DFT results

Crystal, Symmetry, Case, Functional, Result, lab value
CaIn2Si2, C2/m, -, PBEsol, unit cell dimension a 7.566 Å; length of lattice vector b 4.387 Å; c-axis lattice parameter 7.124 Å; ρ 4.577 g cm⁻³; mean nearest-neighbour distance 2.732 Å; mean nearest-neighbour (NN) distance of silicon for a coordination number of 7 2.859 Å, -
Z-phase TaCrN, P4/nmm, -, r²SCAN, unit cell dimension a 2.993 Å; c-axis lattice parameter 7.383 Å; ρ 12.40 g cm⁻³; mean nearest-neighbour distance 2.100 Å; mean nearest-neighbour (NN) separation for chromium 2.077 Å, -
Cu₂VS₄, P4̄2m, +0.8% equibiaxial strain in (001), r2SCAN+D3(BJ), unit cell dimension a 5.400 Å; c-axis lattice parameter 4.900 Å; ρ 3.559 g cm⁻³; mean nearest-neighbour distance 2.197 Å; d_min(V–first shell) 2.169 Å; longest V bond length in the first coordination shell 2.169 Å, -
wurtzite cadmium(II) selenide, P6₃mc, -, r²SCAN, unit cell dimension a 4.343 Å; c-axis lattice parameter 7.084 Å; ρ 5.492 g cm⁻³; mean nearest-neighbour distance 2.657 Å; d_min(Se–first shell) 2.657 Å; longest Se bond length in the first coordination shell 2.663 Å, "a = 4.3, c = 7.007 Å (wurtzite), density = 5.74 g/cm³ (300 K)"